First-principles data

We ran MVS on AgCu8 (space group I4/mmm) and found that its density of states within about 0.2 eV of the Fermi energy is 0.282 states/eV per atom.
We ran HSE on CuZrP2 (space group P4/nmm, tetragonal) (at 1.5 gigapascals) and found that its density of states within about 0.2 eV of the Fermi energy is 0.259 states/eV per atom.
When Ni5Si (space group C2/m) is calculated with r²SCAN, the density of states within about 0.2 eV of the Fermi energy is 0.894 states/eV per atom, the spin polarisation near the Fermi level is -51.70 % and the largest atomic spin magnetic moment is 0.426 μ_B.
We ran GAM on WNbSi3C5 (space group P3m1, trigonal) and found that its density of states within about 0.2 eV of the Fermi energy is 0.321 states/eV per atom.
We ran r²SCAN on D022 TaPd3 (space group I4/mmm, tetragonal) (at 20 gigapascals) and found that its density of states within about 0.2 eV of the Fermi energy is 0.315 states/eV per atom and its Fermi-surface average of v_F is 5.868 10⁵ m/s.
We ran GGA-PBEsol on CaZnGe (space group P63/mmc, hexagonal) and found that its density of states within about 0.2 eV of the Fermi energy is 0.201 states/eV per atom, its Voigt–Reuss–Hill shear modulus is 43.11 GPa, its VRH-averaged elastic modulus E is 102.5 GPa, its C11 is 152.8 GPa, its C12 is 35.48 GPa and its C13 is 29.13 GPa.
When TiAgGa (space group P63/mmc, hexagonal) (ε_biax = +1% in the (0001) plane) is calculated with GGA-PBEsol, the density of states within about 0.2 eV of the Fermi energy is 0.876 states/eV per atom and the avg. in-plane stress (+ = tension) is 2.626 GPa.
When Ta4Ru3Co (space group I4/mmm, tetragonal) is calculated with GGA-PBEsol, the density of states within about 0.2 eV of the Fermi energy is 0.971 states/eV per atom, the spin polarisation near the Fermi level is -3.53 % and the largest atomic spin magnetic moment is 0.946 μ_B.
When Lu2FeIn (space group P4/mmm) (on the lattice of Sc2FeIn) is calculated with OFR2, the density of states within about 0.2 eV of the Fermi energy is 0.406 states/eV per atom and the Fermi-surface average of v_F is 4.798 10⁵ m/s.
We ran MS-PBEl on Mn2Fe2Ge2N (space group C2/m, monoclinic) and found that its density of states within about 0.2 eV of the Fermi energy is 0.657 states/eV per atom, its spin polarisation near the Fermi level is -17.27 % and its largest atomic spin magnetic moment is 2.064 μ_B.
We ran HSE12s+SOC on Y3Ru2In (space group P4/mmm, tetragonal) and found that its density of states within about 0.2 eV of the Fermi energy is 0.432 states/eV per atom.
When Au8In (space group I4/mmm, tetragonal) is calculated with rSCAN (remark: doubtful), the density of states within about 0.2 eV of the Fermi energy is 0.312 states/eV per atom.